## Ba₃AsBr₃ in Pm3̄m, No. 221
r2SCAN+D3(BJ) results
remark: doubtful
ε(0): 11.4

## ordered FrRb₃Te₁.₅Se₀.₅ in Fmm2, No. 42
PBEsol results
ε(0): 6.5

## ordered KLaS₀.₅Se₁.₅ in P3m1, No. 156
PBEsol results
ε(0): 12.7

## Cd4Bi6O13 in Amm2, on the lattice of Ca4Bi6O13
PBEsol results
ε(0): 28.4

## ordered Sc₀.₃₇₅In₀.₃₇₅Al₀.₂₅N in P2/m, No. 10
r2SCAN+D3(BJ) results
ε(0): 44.8

## silver gold sulfide (Ag₃AuS₂) in R32, No. 155
PBEsol results
ε(0): 13.7

## ordered AgCd₀.₅Zn₁.₅Al₀.₅Ga₀.₅S₄ in P1, No. 1
PBEsol results
ε(0): 9.1

## Rb₃SeO₄H in P4̄3m, No. 215, lattice fixed to that of Cs₃SeO₄H
LDA results
ε(0): 8.2

## Na2TeO4 in I-42m
r2SCAN+D3(BJ)-ATM results
ε(0): 4.2

## Cs4ZnAs2 in R-3m
PBEsol results
remark: doubtful
ε(0): 9.3

## coesite (SiO2) in C2/c, +2.4% biaxial strain in the (100) plane, other dimensions held
PBEsol results
ε(0): 5.3
observed: unstrained SiO2 (amorphous, fused quartz): static permittivity = 3.9 (at 1 MHz)

## indium lutetium aluminum sulfide (In₂LuAlS₆) in R3, No. 146
PBEsol results
ε(0): 19.0

## RbCsHgTe in F-43m
PBEsol results
ε(0): 14.5

## rubidium titanium bromide (Rb₂TiBr₆) in I4/m, No. 87
r²SCAN results
ε(0): 8.3

## foordite SnNb₂O₆, (001) in-plane biaxial strain of -1.5%
PBEsol results
ε(0): 68.5

## Pb₂CdS₂Se in Cm, No. 8, biaxially strained by +3% in the (001) plane, cell otherwise fixed
r²SCAN results
ε(0): 33.2

## Ti2Pt2GeC in R3m
PBEsol results
remark: doubtful
ε(0): 24.7

## LuSb₂O₄Cl in P4/mmm, No. 123, (100) in-plane biaxial strain of +1.6%
r2SCAN+D3(BJ) results
ε(0): 38.2

## SrCO₃ in R3m, No. 160, under uniaxial strain of +2% in the [11̄00] direction, other dimensions fixed
PBEsol results
ε(0): 9.3
observed: unstrained SrCO3 (strontianite, Pnma): static permittivity = 8.85 (at 1 MHz)

## barium strontium arsenide (BaSr₂As₂) in P3̄m1, No. 164
LDA results
ε(0): 16.7

## magnesium cadmium mercury telluride (MgCdHgTe₃) in Imm2, No. 44
PBEsol results
remark: doubtful
ε(0): 13.3

## Cs₅F₄Br in C2/m, No. 12
PBEsol results
ε(0): 9.1

## calcium cadmium zinc sulfide (CaCdZn₂S₄) in Amm2, No. 38, ε_[100] = +0.75%, uniaxial
PBEsol results
ε(0): 9.1

## pyrite PtN₂, (001) in-plane biaxial strain of +2.4%
PBEsol results
remark: doubtful
ε(0): 23.4

## LuMgNO in P4/mmm, No. 123, (110) in-plane biaxial strain of +2%
r²SCAN results
remark: doubtful
ε(0): 124.3

## BeZn₃S₂Te₂ in Amm2, No. 38
PBEsol results
remark: doubtful
ε(0): 10.4

## NaIO3 in R3m
r²SCAN results
ε(0): 6.8

## cadmium zirconium oxide (Cd₂ZrO₄) in Pbam, No. 55
r2SCAN+D3(BJ)-ATM results
ε(0): 25.1

## cesium calcium telluride (Cs₂CaTe₂) in Ibam, No. 72
PBEsol results
ε(0): 8.4

## ordered Mg₀.₅Zn₀.₅S₀.₅Se₀.₅ in R3m, No. 160
PBEsol results
ε(0): 8.5

## 2H-YCuO₂ in P6₃/mmc, No. 194, (0001) in-plane biaxial strain of +0.5%
PBEsol results
ε(0): 11.2

## ordered Sc₀.₂₅In₀.₃₇₅Ga₀.₃₇₅N in P3m1, No. 156
PBEsol results
remark: doubtful
ε(0): 13.1